DFT results

With DD-PBE0 on HSE06 geometries, we obtain for a scandium–fluorine defect pair (Sc_Hf–F_O) in ordered Hf₀.₅Zr₀.₅O₂ (Pc) (polar orthorhombic phase, Hf and Zr in alternate (001) planes, charge -1, spin 1/2, on the O site with 2 Hf and 1 Zr at a mean 2.11 Å, about C1 symmetry, nucleus: Zr with 6 O at 2.08 to 2.27 Å and 1 F at 2.34 Å, with the most spin) (remark: hardly checked against measurements for such a metal; the orbital term is left out, and may be large; the isotropic part lacks core polarization) an axial ⁹¹Zr hyperfine coupling b (A∥ = a + 2b) of -18.0 MHz.
With PBEsol on HSE06 geometries, we obtain for an yttrium–nitrogen defect pair (Y_Zr–N_O) in baddeleyite (ZrO₂) (charge +1, spin 1/2, on the O site with 3 Zr at a mean 2.09 Å, about C1 symmetry, nucleus: Zr with 7 O at 2.07 to 2.32 Å, 3.19 Å from the atom with the most spin) (remark: the isotropic part lacks core polarization) an axial ⁹¹Zr hyperfine coupling b (A∥ = a + 2b) of -2.26 MHz.